Simulation summary

| Compound | Symmetry | Theory | Result |
|---|---|---|---|
| ZrTi7Co5 | Imm2 | DFT (r2SCAN) | 4d orbital population per Zr atom (occupied states) 3.3; occupied Zr 4d band centre relative to E_F -1.66 eV; 3d orbital population per Ti atom (occupied states) 3.0; occupied Ti 3d band centre relative to E_F -1.67 eV; 3d orbital population per Co atom (occupied states) 7.8; occupied Co 3d band centre relative to E_F -2.33 eV |
| SrAu4ZnAl2 | R-3m | DFT (r2SCAN) | 5d orbital population per Au atom (occupied states) 9.7; occupied Au 5d band centre relative to E_F -5.23 eV; 3d orbital population per Zn atom (occupied states) 10; occupied Zn 3d band centre relative to E_F -8.08 eV; 3p orbital population per Al atom (occupied states) 2.7; occupied Al 3p band centre relative to E_F -3.68 eV |
| Bi2CuO3(SO4) | C2/c | r²SCAN+U | 3p orbital population per S atom (occupied states) 1.2; DOS-weighted average of E − E_VBM over occupied S 3p states -6.42 eV; 2p orbital population per O atom (occupied states) 5.0; DOS-weighted average of E − E_VBM over occupied O 2p states -2.99 eV |
| Sc2TiCo3 | Cmmm | DFT (r2SCAN) | 3d orbital population per Sc atom (occupied states) 2.0; occupied Sc 3d band centre relative to E_F -1.93 eV; 3d orbital population per Ti atom (occupied states) 2.9; occupied Ti 3d band centre relative to E_F -2.02 eV; 3d orbital population per Co atom (occupied states) 7.9; occupied Co 3d band centre relative to E_F -1.98 eV |
| L21 HoCu2In | - | DFT (r2SCAN) | 5p orbital population per In atom (occupied states) 2.7; occupied In 5p band centre relative to E_F -2.64 eV |
| AlB2-type CaGa2 | - | DFT (r2SCAN) | 4s orbital population per Ga atom (occupied states) 1.1; occupied Ga 4s band centre relative to E_F -6.72 eV; 4p orbital population per Ga atom (occupied states) 2.6; occupied Ga 4p band centre relative to E_F -2.40 eV |
| ZrTiMo | Imma | DFT (r2SCAN) | 4d orbital population per Zr atom (occupied states) 3.1; occupied Zr 4d band centre relative to E_F -1.18 eV; 3d orbital population per Ti atom (occupied states) 2.8; occupied Ti 3d band centre relative to E_F -1.19 eV; 4d orbital population per Mo atom (occupied states) 5.5; occupied Mo 4d band centre relative to E_F -1.74 eV |
| LaYRh2Ge4 | Immm | DFT (r2SCAN) | 4d orbital population per Rh atom (occupied states) 8.3; occupied Rh 4d band centre relative to E_F -2.77 eV; 4s orbital population per Ge atom (occupied states) 1.4; occupied Ge 4s band centre relative to E_F -8.67 eV; 4p orbital population per Ge atom (occupied states) 2.7; occupied Ge 4p band centre relative to E_F -2.95 eV |